First-principles data

Crystal & Symmetry & Case & Method & Remark & Result \\
\hline
SnSrCs2GeTe4 & Cm & - & DFT (PBEsol) & - & mean electron mass 0.31 electron masses \\
TiNa2N2 & P-3m1 & - & DFT (PBEsol) & - & elastic constant C33 38.42 GPa; elastic constant C44 1.56 GPa; Poisson's ratio (Hill average) 0.302 \\
AlAsSiS & P3m1 & +1% biaxial strain in the (0001) plane & rMGGAC & - & hole mass (harmonic mean over directions) 0.608 m_e; median energy of the optical transitions 5.649 eV \\
Ti5Pt6W & Cmmm & - & vdW-DF2 & - & density of states within about 0.4 eV of the Fermi level 0.865 states/eV per atom \\
Pt4AsN7 & R3 & - & DFT (PBEsol) & - & volume 10.4 Å³ per atom \\
Ga2In2B2AsSb5 & Pmm2 & - & DFT (LDA) & - & density of states within about 0.4 eV of the Fermi level 0.056 states/eV per atom \\
Co4Mo3 & I4/mmm & - & MACE-MPA-0 (machine-learned potential) & - & lowest optical phonon at the zone centre (negative if imaginary) 66.22 cm⁻¹ \\
Al4Nb2Lu & I4/mmm & - & HISS & - & calculated band gap 0.00 eV \\
BC8 Si & - & uniaxial [110] strain of -1.5% & GFN1-xTB (tight binding) & - & energy relative to the unstrained cell 1.538 meV/atom; uniaxial stress, positive in tension -1.584 GPa \\
Ga4Se3S & Cm & sheared by +1.5% between the [010] and [100] axes & PBEsol+D3(BJ) & - & calculated band gap 1.03 eV \\
GaAgCuBO4 & I-4 & in the NaAgGaBO4 lattice & DFT (r2SCAN) & - & mean distance to the nearest neighbour 1.751 Å; mean distance from the Cu site to its 4 nearest neighbours 2.201 Å \\
Lu2MgSiO6 & R-3 & - & DFT (PBEsol) & without LO-TO splitting & top optical phonon 761 cm⁻¹ \\